First-principles data

Q: What does r2SCAN+rVV10 give for amorphous Hf$_{0.67}$Ti$_{0.25}$Ta$_{0.08}$O$_{2.04}$ (remark: a learned potential made the glass)?
A: The density is 8.054 g/cm³, the Young's modulus is 142 GPa, the mean coordination of the cations is 6.12, the mean bond length is 2.058 Å and the formation energy is -3.56 eV/atom.

Task: estimate the r²SCAN result for amorphous Zr$_{0.64}$Hf$_{0.16}$Y$_{0.15}$Ti$_{0.05}$O$_{1.925}$ (remark: a learned potential made the glass).
Answer: static dielectric constant 22.2